First-principles data

Fe2AlGe (Fm-3m, no. 225), neutral Fe vacancy (V_Fe), Fe-rich conditions by r2SCAN -> E_f (unrelaxed) -0.10 eV, change in total magnetic moment 1.3 μ_B
La10Si8O3 (P6/mmm, no. 191), neutral Si vacancy (V_Si), Wyckoff position 6k (0.22, 0, 0.5), Si-rich limit by r2SCAN -> E_f (unrelaxed) 2.41 eV
LiZn(CO3)(OH) (Pmn21, no. 31), neutral H vacancy (V_H), H-rich conditions by r2SCAN -> E_f (unrelaxed) 3.18 eV, change in total magnetic moment 1 μ_B
Mg2CrTaN4 (P2/m), neutral Cr vacancy, Cr-rich by r2SCAN -> E_f (unrelaxed) 7.43 eV
Y4CS (P2/m, no. 10), neutral S vacancy (V_S), S-rich conditions by r2SCAN -> E_f (unrelaxed) 5.08 eV, change in total magnetic moment 0.0 μ_B
Ge3Si13 (P1, no. 1), neutral Si vacancy (V_Si), Wyckoff position 1a at (0.88, 0.79, 0.98), Si-rich limit by r2SCAN -> E_f (unrelaxed) 3.97 eV, change in total magnetic moment 0.0 μ_B
GaAl7O12 (R-3, no. 148), neutral O vacancy (V_O), 18f site at (0.01, 0.83, 0.08), O-rich conditions by r2SCAN -> E_f (unrelaxed) 6.85 eV, change in total magnetic moment 0.0 μ_B
Ag3PSe4 (Pmn21), neutral Se vacancy, site 2a at 0 0.81 0.07, Se-rich by r2SCAN -> E_f (unrelaxed) 1.56 eV, change in total magnetic moment 0.0 μ_B
Ba5ScTi4O15 (Cm, no. 8), neutral Ti vacancy (V_Ti), Wyckoff position 2a at (0.1, 0, 0.46), Ti-rich limit by r2SCAN -> E_f (unrelaxed) 16.91 eV, change in total magnetic moment -1.4 μ_B
La3Mg2Au3Tl (Amm2, no. 38), neutral Mg vacancy (V_Mg), Mg-rich conditions by r2SCAN -> E_f (unrelaxed) 1.61 eV
B2 LaMg (Pm-3m, no. 221), neutral La vacancy (V_La), La-rich conditions by r2SCAN -> E_f (unrelaxed) 2.17 eV
LaFe2AsN (Cmcm, no. 63), neutral N vacancy (V_N), N-rich conditions by r2SCAN -> E_f (unrelaxed) 3.23 eV, change in total magnetic moment 0.0 μ_B
Ag3AsO4 (P-43n, no. 218), neutral O vacancy (V_O), O-rich conditions by r2SCAN -> E_f (unrelaxed) 2.46 eV, change in total magnetic moment 0.0 μ_B
BaAl2As2 (P21/c, no. 14), neutral Ba vacancy (V_Ba), Ba-rich conditions by r²SCAN+rVV10 -> E_f (unrelaxed) 4.83 eV, change in total magnetic moment 0.0 μ_B
SrCo2As2 (I4/mmm), neutral Sr vacancy, Sr-rich by r2SCAN -> E_f (unrelaxed) 2.96 eV, change in total magnetic moment 0.0 μ_B
antiperovskite Mn3SnN, neutral Mn vacancy (V_Mn), Mn-rich conditions by r2SCAN -> E_f (unrelaxed) 0.80 eV, change in total magnetic moment 2.7 μ_B
tetragonal Nb4N3, neutral N vacancy (V_N), 4d site (0, 0.5, 0.25), under N-rich conditions by r2SCAN -> E_f (unrelaxed) 2.61 eV, change in total magnetic moment 0.0 μ_B
TiB (Pnma, no. 62), neutral B vacancy (V_B), B-rich conditions by r2SCAN -> E_f (unrelaxed) 3.86 eV, change in total magnetic moment 0.0 μ_B
FeB-type YNi, neutral Ni vacancy (V_Ni), Ni-rich conditions by r2SCAN -> E_f (unrelaxed) 1.20 eV, change in total magnetic moment 0.0 μ_B
CuSiO3 (Pmma, no. 51), neutral Si vacancy (V_Si), Si-rich conditions by r²SCAN+rVV10 -> E_f (unrelaxed) 14.28 eV
SrGd2O4 (Pnma, no. 62), neutral Sr vacancy (V_Sr), Sr-rich conditions by r2SCAN -> E_f (unrelaxed) 9.82 eV, change in total magnetic moment 2 μ_B
IrSn4 (P3121), neutral Ir vacancy, Ir-rich by r2SCAN -> E_f (unrelaxed) 2.67 eV, change in total magnetic moment 0.0 μ_B
Bi4O4Se3 (Amm2, no. 38), neutral O vacancy (V_O), 2b site (0.5, 0, 0.61), under O-rich conditions by r2SCAN (remark: Another defect let the crystal relax to a form that is 5 meV per atom lower, so the crystal is unstable at 0 K, and these numbers are for the undistorted form) -> E_f (unrelaxed) 3.54 eV, change in total magnetic moment 0.0 μ_B
CdAl4As4S (R3m, no. 160), neutral Cd vacancy (V_Cd), Cd-rich conditions by r2SCAN -> E_f (unrelaxed) 3.35 eV
cubic SmH2, neutral Sm vacancy (V_Sm), Sm-rich conditions by r2SCAN -> E_f (unrelaxed) 4.19 eV
PrCuSi (P63/mmc, no. 194), neutral Cu vacancy (V_Cu), Cu-rich conditions by r2SCAN -> E_f (unrelaxed) 1.36 eV, change in total magnetic moment excluding 4f moments 0.0 μ_B
2H-WS2 (P63/mmc, no. 194), neutral S vacancy (V_S), S-rich conditions by r²SCAN+rVV10 -> E_f (unrelaxed) 3.48 eV, change in total magnetic moment 0.0 μ_B
SmIr2Ge2 (P4/nmm), neutral Ir vacancy, site 2c at 0.25 0.25 0.63, Ir-rich by r2SCAN -> E_f (unrelaxed) 1.70 eV, change in total magnetic moment excluding 4f moments 0.0 μ_B
CdGaAsS (R3m, no. 160), neutral As vacancy (V_As), As-rich conditions by r2SCAN -> E_f (unrelaxed) 4.02 eV
Zr5Te4 (I4/m, no. 87), neutral Zr vacancy (V_Zr), 8h position, fractional coordinates 0.31, 0.37, 0, under zirconium-rich conditions by r2SCAN -> E_f (unrelaxed) 1.76 eV, change in total magnetic moment 0.0 μ_B
Ba3ZnNb2O9 (P-3m1, no. 164), neutral Ba vacancy (V_Ba), under Ba-rich growth conditions, lattice site 2d (1/3, 2/3, 0.34) by r2SCAN -> E_f (unrelaxed) 10.74 eV, change in total magnetic moment 0.0 μ_B
TaNiAs (Pnma, no. 62), neutral Ta vacancy (V_Ta), Ta-rich conditions by r2SCAN -> E_f (unrelaxed) 1.13 eV, change in total magnetic moment 0.0 μ_B